r²SCAN+rVV10 gives a HfSSe monolayer (S-Hf-Se from the bottom) on SnS<sub>2</sub>, the upper layer displaced by 7/12 of the long diagonal of the cell relative to AbC CbA stacking (lateral sites named A, B, C from below, anions in upper case, cations in lower case, layers strained to a common in-plane lattice, AbC AcB at 1/3) (remark: not checked against measurements) a total energy relative to the AbC AcB stacking of -1.08 meV per unit cell, an interlayer distance between facing atomic planes of 3.112 angstrom and a potential step (top vacuum minus bottom vacuum) of -41.4 mV.